Computed values

r2SCAN predicts that an O atom (bonded to 2 In and 1 Ga; 4.00 Å from the defect) at an O vacancy holding one H (charge +1; as H on metal; the missing O was bonded to 3 In and 1 Ga; nearest metals Ga at 1.9 Å, In at 2.2 Å, In at 2.5 Å, In at 2.8 Å and In at 3.2 Å) in amorphous indium gallium oxide with an atomic In:Ga ratio of 1:1 (remark: not checked against measurements; a learned potential made the glass; without the cell's charged background, about 0.2 eV higher per unit of positive charge; with the core hole its sign may differ) has an initial-state O 1s binding-energy shift (relative to its element's mean in the defect-free film) of 0.29 eV and an initial-state O 1s binding-energy shift (relative to the same atom without the defect) of 0.07 eV.
LAK on r²SCAN geometries predicts that an O atom (bonded to 1 Ga and 2 Zn; 3.92 Å from the defect) at interstitial H (charge -1; as H on metal; nearest metals Zn at 1.7 Å, In at 1.8 Å, Zn at 2.9 Å, In at 3.2 Å and Ga at 3.3 Å) in amorphous InGaZnO4 of low density (4.75 g/cm³) (remark: such values missed their lab check; a learned potential made the glass; usually not the lowest form at this charge) has a quadrupole coupling C_Q of ¹⁷O of 4.69 MHz.
r²SCAN on PBEsol geometries gives Cu lattice sites left vacant at random in CuAl (C2/m) (12.0 defects per 100 lattice sites, i.e. 24% of the Cu sublattice) a density of states at the Fermi level of 0.26 states/(eV atom).
ωB97M-V//ωB97X-D3(BJ) predicts that the electron-induced dipolar dissociation of gaseous GaF3(C2H4) into F⁻ and GaF2(C2H4)⁺ (remark: not checked against measurements) has a thermochemical threshold energy at 0 K of 9.55 eV.
r²SCAN-D4/SMD//B3LYP-D4 gives the cleavage of the Ge–O bond by aqueous HF2⁻ in the GeCl2(OH)-OGeH3 cluster model of GeO2 (explicit solvation by 3 further H2O, 1 mol dm⁻³ etchant, by an associative mechanism) (remark: this method missed its lab check; the change with temperature is unreliable) a log10 of the Eyring rate per bond in s⁻¹ (80 °C, 1 mol/L of etchant) of 6.7.
transition-state theory on optB88-vdW//r²SCAN+rVV10 gives the reaction Hacac → C5H7O2* + H* (by C-H scission; Hacac = acetylacetone (enol)) on bare (0001) face of cobalt (surface cell area 0.84 nm², p = 10 Pa) (remark: r2SCAN+rVV10 missed its lab check on sticking probabilities) a Arrhenius activation energy of the reaction from the adsorbed state (250 °C) of 0.28 eV, a log10 of the rate constant of the reaction from the adsorbed state in s⁻¹ (250 °C) of 9.7, a log10 of the reverse rate constant in s⁻¹ (250 °C) of 6.6 and a log10 of the reaction probability per collision (250 °C) of -0.3.
HSE06 on r²SCAN geometries gives Si3Ge (space group P-4m2) in which Sb replaces 2.08% of the Si atoms (7.5×10²⁰ cm⁻³) (ordered alloy, periodic array of neutral dopants, site beside 2 Si and 2 Ge, at the undoped r2SCAN lattice, site symmetry mm2, no spin-orbit coupling) (remark: not checked against measurements; another form is close in energy, and other methods may prefer it) a band velocity relative to the undoped band's (corrected for the array's band folding, at the Fermi surface) of 1.01, a spectral weight kept by the unfolded band (at the Fermi surface) of 98 %, a share of the band on Sb (at the Fermi surface) of 4.9 % and a share of the band on the replaced atom before doping (at the Fermi surface) of 1.5 %.
HSE06+D3(BJ)//r²SCAN+rVV10 gives a single copper adatom on the hydrogen-terminated (110) surface of silicon (one hydrogen atom per top-layer atom) (no reaction with the surface) (remark: the same calculation in r2SCAN+rVV10 missed its lab check) a binding energy against the free atom (positive if bound) of 1.29 eV.
PBE0-D3(BJ)//ωB97X-D3(BJ) predicts that gaseous LaF (name: lanthanum monofluoride) (remark: not checked against measurements) has a vertical electron affinity of 0.77 eV, an adiabatic electron affinity of 0.74 eV and an anion vertical detachment energy of 0.84 eV.
B2GP-PLYP-D3(BJ)//ωB97X-D3(BJ) predicts that gaseous PN (name: phosphorus mononitride) (remark: not checked against measurements) has a vertical electron affinity of -0.06 eV, an adiabatic electron affinity of 0.04 eV and an anion vertical detachment energy of 0.04 eV.
PBEsol predicts that the band of the O-H stretch of OH bonded to Hf and Zr (one mode per cell) at the reacting site after the step Hf-O-H* + ZrCl4 → Hf-O-ZrCl3* + HCl (earlier: HfCl4 binds at O-H and loses Cl as HCl, then H2O replaces the grafted group's Cl with OH, releasing HCl (three times)) on (101)-oriented alpha-cristobalite SiO2 with 4.9 Q3 Si-OH surface sites per nm² (cell area 1.6 nm²) (remark: not checked against measurements; the product may have lower forms) has an infrared intensity (per cell, field normal to the surface) of 0.6 km/mol.
RPBE//rev-vdW-DF2 predicts that NH2NH* on Rh(111) (remark: the same calculation in rev-vdW-DF2 missed its lab check) has a formation energy (against NH3(g) and H2(g)) of 1.50 eV.
LAK on r²SCAN geometries predicts that an O atom (bonded to 2 In and 2 Zn at 1.95 to 2.24 Å) in amorphous indium zinc oxide with an atomic In:Zn ratio of 1:3 (melt-quench model no. 4, without defects) (remark: such values missed their lab check; a learned potential made the glass) has a quadrupole coupling C_Q of ¹⁷O of -1.48 MHz.
DD-RSH-CAM predicts that the point defect Pt_i in wurtzite AlN (remark: a lower state may be missing; spin-orbit coupling matters here, and is left out; less sure for a partly filled d or f shell; this method missed its lab check) has a transition level above valence band (+4/+3) of 0.88 eV, a transition level below conduction band (+4/+3) of 5.52 eV, a transition level above valence band (+3/+1) of 1.59 eV, a transition level below conduction band (+3/+1) of 4.81 eV, a transition level above valence band (+1/0) of 2.39 eV and a transition level below conduction band (+1/0) of 4.01 eV.
optB88-vdW//r²SCAN+rVV10 gives the reaction O-H* + SiMe3(NMe2) → O-SiMe3* + HNMe2 (SiMe3(NMe2) = (dimethylamino)trimethylsilane) on aminated monoclinic HfO2(001), with 3.8 bridging NH2 and 3.8 bridging OH per nm² (1.06 nm² cell) (remark: not checked against measurements; the slab has a lower form) a reaction energy (from the separated reactants to the adsorbed products) of -0.25 eV, a reaction energy (from the separated reactants to the separated products) of 0.19 eV and a desorption energy of the gaseous product of 0.44 eV.
r2SCAN predicts that P substituting for Al at the Σ3 (112)[1-10] symmetric tilt grain boundary in CsCl-type RuAl (substituting for Al 1.4 Å from the boundary plane, one solute atom per 0.87 nm²) (remark: not checked against measurements; the host has moments that may be an artifact) has a segregation energy from a substitutional site in bulk RuAl (negative if bound) of 0.06 eV.
r²SCAN+rVV10 gives an unsupported 3-cation-layer Hf0.5Zr0.5O2 (-111) slab cleaved from the monoclinic P21/c phase (Hf/Zr/Hf/Zr plane sequence, bare faces) (remark: not checked against measurements) a surface energy (mean of both faces) of 1.43 J/m2, an energy relative to the bulk monoclinic (P21/c) phase of 652.5 meV per cation and a magnitude of the difference between its faces' vacuum levels of 0.01 eV.
LAK on r²SCAN geometries predicts that a Ga atom (bonded to 4 O; to 5 O without the defect; 2.37 Å from the defect) at an O vacancy holding one H (charge +1; as H on metal; the missing O was bonded to 3 In and 1 Ga; nearest metals In at 2.2 Å, In at 2.2 Å, In at 2.3 Å, Ga at 2.4 Å and In at 3.1 Å) in amorphous InGaZnO_x (In/Ga/Zn molar ratio 4/1/1) (remark: such values missed their lab check; a learned potential made the glass) has a quadrupole coupling C_Q of ⁷¹Ga of 12.4 MHz.
LDA + Landauer transport gives Mn substituting for Co at the Σ11 (113)[1-10] symmetric tilt grain boundary in fluorite CoSi2 (with 2.13 solute atoms per square nanometre) (remark: the same calculation in r2SCAN missed its lab check on pure metals' clean boundaries; the functionals differ widely on the added resistance; what a magnetic solute adds depends strongly on the functional; the functionals differ on the solute's moment; may not be converged) a specific resistance added to the clean boundary's of 0.090 fΩ m², a specific resistance of 1.94 fΩ m², a mean electron reflection probability of 61.2 % and a Landauer conductance per area of 0.3151 ×10¹⁵ S/m².
r2SCAN predicts that a H_i-B_Mg pair in rock-salt MgO (charge 0, C3v symmetry, local vibrational mode: the highest of 4, mainly a stretch of B-H) has a harmonic wavenumber of 3052 cm-1, a harmonic wavenumber (D in place of the defect's H) of 2244 cm-1 and a harmonic wavenumber (¹⁰B in place of ¹¹B at the defect's B) of 3064 cm-1.
ωB97M-V//ωB97X-D3(BJ) predicts that gaseous PH2 (name: phosphorus dihydride) has a change in the cation's energy on relaxing from the neutral's geometry of 0.00 eV and a change in the anion's energy on relaxing from the neutral's geometry of 0.00 eV.
r2SCAN predicts that an In atom (bonded to 5 O; 2.64 Å from the defect) at an O vacancy (charge +2; the missing O was bonded to 4 In; nearest metals In at 2.2 Å, In at 2.5 Å, In at 2.6 Å, In at 2.6 Å and In at 3.7 Å) in amorphous InGaZnO_x (In/Ga/Zn molar ratio 10/1/1) (remark: such values missed their lab check, which had only other elements; a learned potential made the glass; the sign means little, as η is near 1) has a quadrupole coupling C_Q of ¹¹⁵In of -241 MHz and a field-gradient asymmetry η of 0.93.
r2SCAN gives an O atom (bonded to 3 In and 1 Zn; 2.97 Å from the defect) at an O vacancy (charge +2; the missing O was bonded to 3 In and 2 Zn; nearest metals Zn at 2.2 Å, In at 2.4 Å, In at 2.4 Å, Zn at 2.4 Å and In at 2.6 Å) in amorphous indium zinc oxide with an atomic In:Zn ratio of 1:2 (remark: such values missed their lab check; a learned potential made the glass) a quadrupole coupling C_Q of ¹⁷O of 1.49 MHz and a field-gradient asymmetry η of 0.14.
r²SCAN+rVV10 predicts that Hf0.5Zr0.5O2 in the monoclinic P21/c structure, Si content 6.25% of cation sites, uncompensated oxygen-vacancy content 3.12% of oxygen sites (σ = 0, single SQS configuration, Hf15Zr15Si2O62) has an effective coordination number of Si of 3.4, a mean bond length of Si of 1.753 Å, an effective coordination number of Hf of 6.5, a mean bond length of Hf of 2.117 Å, an effective coordination number of Zr of 6.3 and a mean bond length of Zr of 2.126 Å.
HSE06 on r²SCAN geometries gives an O atom (bonded to 3 In and 1 Zn; 3.06 Å from the defect) at interstitial H (charge -1; as H on metal; nearest metals In at 1.8 Å, Ga at 1.9 Å, In at 2.8 Å, In at 3.0 Å and In at 3.2 Å) in amorphous InGaZnO_x (In/Ga/Zn molar ratio 3/1/1) (remark: such values missed their lab check; a learned potential made the glass; usually not the lowest form at this charge) a quadrupole coupling C_Q of ¹⁷O of -2.31 MHz.
r²SCAN-D4/SMD//B3LYP-D4 with 12 explicit outer waters gives the formation of [Ru(S2O3)(H2O)5]⁺ and H2O from [Ru(H2O)6]³⁺ and S2O3²⁻ in aqueous solution (ligand, in any protonation state: thiosulfate) (remark: the same calculation in ωB97M-V/SMD missed its lab check; the method's mean absolute error on like measurements is 1.9 log units) a log10 of the binding constant at 25 °C of 15.0.
optB86b-vdW on r²SCAN geometries gives dissolved Al in NiSi (Pnma) (rich limits set by the pure elements or spontaneous vacancies, ignoring other compounds) (remark: the same calculation in r2SCAN missed its lab check; this route is in doubt) an equilibrium activation energy of diffusion by Si vacancies, from its most stable site (Ni-rich) of 2.24 eV and an equilibrium activation energy of diffusion by Si vacancies, from its most stable site (Si-rich) of 3.22 eV.
r²SCAN+rVV10 gives polar orthorhombic (Pca21) Hf0.5Zr0.5O2 with Ca on 6.25% of the cation sites and Nb on 12.5% of the cation sites (σ = 0, single SQS configuration, Hf13Zr13Nb4Ca2O64) a mean Bader charge of Nb of 2.87 e, a mean Bader charge of Hf of 2.73 e, a mean Bader charge of Zr of 2.69 e, a mean Bader charge of Ca of 1.58 e and a mean Bader charge of O of -1.33 e.
transition-state theory on RPBE//r²SCAN+rVV10 gives the reaction O-H* + O-ZnEt* → (O)2Zn* + C2H6 (later ligand exchange; following O-H* + ZnEt2 → O-ZnEt* + C2H6; the grafted Zn is bonded to one O and two OH of the surface) on hydroxylated α-Al2O3 substrate, (0001) face, bridging OH site density 15.3 nm⁻² (1.37 nm² surface cell) (remark: r2SCAN+rVV10 missed its lab check on barriers) a log10 of the rate constant of crossing the barrier in s⁻¹ (100 °C) of -8.5, a log10 of the rate constant of crossing the barrier in s⁻¹ (200 °C) of -4.1, a log10 of the rate constant of crossing the barrier in s⁻¹ (300 °C) of -1.1 and a log10 of the rate constant of crossing the barrier in s⁻¹ (400 °C) of 1.0.
PBEsol ΔSCF on HSE06 geometries gives a Zn atom (bonded to 4 O at 1.92 to 2.07 Å; 2.4 Å from the defect's centre; 6.1 Å into the amorphous InGaZnO4 from the interface) at an O vacancy with added H (charge +3; 6.3 Å into the amorphous InGaZnO4 from the interface) in a stack of amorphous SiO2 on an amorphous InGaZnO4 substrate (remark: atoms' shifts narrowly missed their lab check; one small model of the interface; includes a wider rearrangement of the stack; atoms move off their sites; the passivant doesn't stay bonded at the defect) a core-level Zn 2p binding-energy shift (relative to the mean line inside the amorphous InGaZnO4 without the defect) of 0.54 eV, an initial-state part of the Zn 2p shift (relative to the mean line inside the amorphous InGaZnO4 without the defect) of 0.77 eV and a final-state (screening) part of the Zn 2p shift (relative to the mean line inside the amorphous InGaZnO4 without the defect) of -0.23 eV.
binary-encounter-Bethe (BEB) theory on Hartree-Fock orbitals with an ωB97M-V threshold predicts that gaseous NiCl (name: nickel monochloride) (remark: not checked against measurements; its ionization threshold is unsure; Hartree-Fock's electronic state may differ from DFT's; an electronic state is unsure) has a total electron-impact ionization cross section at 10 eV of 0.188 Å², a total electron-impact ionization cross section at 12 eV of 0.775 Å², a total electron-impact ionization cross section at 15 eV of 1.89 Å², a total electron-impact ionization cross section at 20 eV of 3.50 Å², a total electron-impact ionization cross section at 30 eV of 5.46 Å² and a total electron-impact ionization cross section at 50 eV of 7.06 Å².
ωB97M-V/SMD//B3LYP-D4 predicts that NH3-mediated Ti–O bond hydrolysis in Ti(OH)3–OTi(OH)3 (TiO2 cluster model) in water (3 extra explicit H2O, [etchant] = 1 M, hydrolysis pathway) (remark: this method missed its lab check; includes the metal's uptake of water; the metal may hold too few waters; forms with a further bridge, which can be much lower, were left out) has an electronic energy of the reactant complex relative to the separated reactants of -93.5 kJ/mol, an electronic energy of the transition state relative to the separated reactants (Ti-O breaks) of -57.1 kJ/mol and an electronic energy of the product complex relative to the separated reactants of -69.4 kJ/mol.